DFT results

r2SCAN-D4/SMD//B3LYP-D4 run on aqueous reaction Si(OH)2(OSiH3)(C(CH3)3) + HF → SiF(OH)2(C(CH3)3) + SiH3(OH), un-ionized molecules at 1 M in pure water, without explicit solvation (remark: checked against only a few measurements; the continuum hydrates HF too weakly) finished: ΔG of reaction (25 °C) = -37.5 kJ mol⁻¹
ωB97M-V/SMD//B3LYP-D4 run on solution-phase reaction Ta(O)(OH)2(OTa(O)(OH)2) + CH3COOH = Ta(O)(OH)2(OC(O)(CH3)) + Ta(O)(OH)3 (as written, in water), un-ionized molecules at 1 M in pure water, without explicit solvation (remark: checked against only a few measurements) finished: ΔG of reaction (25 °C) = 27.1 kJ mol⁻¹, ΔE_elec of reaction = 34.3 kJ mol⁻¹
LC-ωPBE-D3(BJ)/SMD//B3LYP-D4 run on the aqueous reaction HCl + Si(OH)4 → H2O + SiCl(OH)3, undissociated molecules at 1 mol/L in pure water, no explicit solvent (remark: checked against only a few measurements) finished: ΔG of reaction (25 °C) = 8.0 kJ mol⁻¹
DLPNO-CCSD(T)/CBS//B3LYP-D4 plus ωB97M-V/SMD solvation run on conversion of HF + Hf(OH)3(NHHf(OH)3) to Hf(OH)3(NH2) + HfF(OH)3 in water, un-ionized molecules at 1 M in pure water, without explicit solvation (remark: checked against only a few measurements; the continuum hydrates HF too weakly) finished: ΔG of reaction (25 °C) = -119.7 kJ mol⁻¹
PBE0-D3(BJ)/SMD//B3LYP-D4 run on aqueous reaction H2O + Si(OH)3(OSiF(OSi(OH)3)2) → Si(OH)4 + Si(OH)3(OSiF(OH)(OSi(OH)3)), un-ionized molecules at 1 M in pure water, without explicit solvation (remark: checked against only a few measurements) finished: ΔG of reaction (25 °C) = 12.2 kJ mol⁻¹
DLPNO-CCSD(T)/CBS//B3LYP-D4 plus ωB97M-V/SMD solvation run on aqueous-phase reaction between H2O and GeHF2(SiH3) forming GeHF2(OH) and SiH4, un-ionized molecules at 1 M in pure water, without explicit solvation (remark: checked against only a few measurements) finished: ΔG of reaction (25 °C) = -30.5 kJ mol⁻¹
ωB97M-V/SMD//B3LYP-D4 run on aqueous reaction HF + H6O10Si6 (SMILES O[Si]12O[SiH]3O[SiH]4O[SiH](O3)O[SiH](O[SiH](O4)O1)O2) → H7FO10Si6 (SMILES O[SiH]1O[SiH]2O[SiH](O1)O[SiH]1O[SiH](O2)O[Si](O)(F)O1), un-ionized molecules at 1 M in pure water, without explicit solvation (remark: checked against only a few measurements; the continuum hydrates HF too weakly) finished: ΔG of reaction (25 °C) = -13.9 kJ mol⁻¹, ΔE_elec of reaction = -51.8 kJ mol⁻¹
ωB97M-V/SMD//B3LYP-D4 run on aqueous reaction H2O + H14Si9 (SMILES [SiH2]1[SiH]2[SiH2][SiH]3[SiH2][SiH]1[SiH2][SiH]3[SiH2]2) → H16OSi9 (SMILES O[SiH]1[SiH2][SiH]2[SiH2][SiH2][SiH2][SiH]([SiH2]1)[SiH2]2), un-ionized molecules at 1 M in pure water, without explicit solvation (remark: checked against only a few measurements) finished: ΔG of reaction (25 °C) = -41.3 kJ mol⁻¹, ΔE_elec of reaction = -60.9 kJ mol⁻¹
ωB97M-V/SMD//B3LYP-D4 run on forward reaction of the aqueous equilibrium H2O + [BF3(OH)]⁻ ⇌ HF + [BF2(OH)2]⁻, un-ionized molecules at 1 M in pure water, without explicit solvation (remark: ωB97M-V favors borates' fluorination far too much, to judge by measurements; the continuum hydrates HF too weakly) finished: ΔG of reaction (25 °C) = 51.0 kJ mol⁻¹, ΔE_elec of reaction = 58.6 kJ mol⁻¹
ωB97M-V/SMD//B3LYP-D4 run on aqueous reaction H3PO4 + [Si(OH)3(OIn(OH)3)]⁻ → [P(O)(OH)2(OIn(OH)3)]⁻ + Si(OH)4, un-ionized molecules at 1 M in pure water, without explicit solvation (remark: checked against only a few measurements) finished: ΔG of reaction (25 °C) = -43.6 kJ mol⁻¹, ΔE_elec of reaction = -52.1 kJ mol⁻¹
DLPNO-CCSD(T)/CBS//B3LYP-D4 plus ωB97M-V/SMD solvation run on aqueous-phase reaction between H2O2 and GeH(SiH3)3 forming H2O and GeH(SiH3)2(OSiH3), un-ionized molecules at 1 M in pure water, without explicit solvation (remark: checked against only a few measurements) finished: ΔG of reaction (25 °C) = -415.7 kJ mol⁻¹
ωB97M-V/C-PCM//B3LYP-D4 run on aqueous-phase reaction between H2O and SiH2(GeH3)2 forming SiH2(OH)(GeH3) and GeH4, un-ionized molecules at 1 M in pure water, without explicit solvation (remark: checked against only a few measurements) finished: ΔG of reaction (25 °C) = -63.8 kJ mol⁻¹
PBE0-D3(BJ)/SMD//B3LYP-D4 run on aqueous-phase reaction between HF and GeH(GeH3)2(SiH3) forming GeHF(GeH3)2 and SiH4, un-ionized molecules at 1 M in pure water, without explicit solvation (remark: checked against only a few measurements; the continuum hydrates HF too weakly) finished: ΔG of reaction (25 °C) = -14.2 kJ mol⁻¹
PBE0-D3(BJ)/SMD//B3LYP-D4 run on aqueous-phase reaction between Cl2 and Si(OH)(SiH3)3 forming SiCl(OH)(SiH3)2 and SiH3Cl, un-ionized molecules at 1 M in pure water, without explicit solvation (remark: checked against only a few measurements) finished: ΔG of reaction (25 °C) = -359.5 kJ mol⁻¹
PBE0-D3(BJ)/SMD//B3LYP-D4 run on conversion of Al(OH)2(NHAl(OH)2(H2O))(H2O) into Al(OH)2(NH2)(H2O) and AlBr(OH)2(H2O) by reaction with HBr in water, un-ionized molecules at 1 M in pure water, without explicit solvation (remark: checked against only a few measurements) finished: ΔG of reaction (25 °C) = -69.1 kJ mol⁻¹
ωB97M-V/C-PCM//B3LYP-D4 run on aqueous-phase reaction between SiHF2(SiH3) and H2O forming SiF2(OH)(SiH3) and H2, un-ionized molecules at 1 M in pure water, without explicit solvation (remark: checked against only a few measurements) finished: ΔG of reaction (25 °C) = -105.3 kJ mol⁻¹